Compound; System; Method; Remark; Result
GaP (F-43m) with Cd on 1.56% of the Ga sites (3.9×10²⁰ cm⁻³); periodic array of neutral dopants, at the undoped r2SCAN lattice, no spin-orbit coupling; r²SCAN; not checked against measurements; "ΔE_VBM (doped minus undoped, host cores aligned) 0.089 eV; remaining spectral weight at the top of the valence band 88 %; Cd character of the VBM 3.0 %; change in CBM energy due to doping, with the host atom cores as reference 0.030 eV; spectral weight P_Km(k) of the conduction band edge state 98 %; Cd character of the CBM 0.4 %"
tetragonal (P42/nmc) ZrO2 with Al on 6.25% of the cation sites and compensating vacancies on 1.56% of the O sites, with the dopants filling adjacent cation planes in turn, normal to the polar phase's c axis; stress-free, Zr30Al2O63 cell; HSE; not checked against measurements; ε_∞ (mean) 4.62
otherwise bare InAs(110); reaction C2H5* + H* → C2H6(g) (recombinative desorption) at two top atoms that face each other across a trough (In-C2H5 and As-H), surface cell area 1.57 nm²; r²SCAN+rVV10; -; "zero-point correction to the activation barrier -0.06 eV; zero-point vibrational energy (ZPVE) correction to the reaction energy for forming the separated products 0.08 eV"
an extra Na atom in amorphous Ru72B28; relaxed from the largest voids, mean over sites; r²SCAN; "this method missed its lab check; a learned potential made the glass; other atoms move most in some hops; single hops understate the barrier to diffusion"; activation energy of the lowest-barrier elementary jump 1.70 eV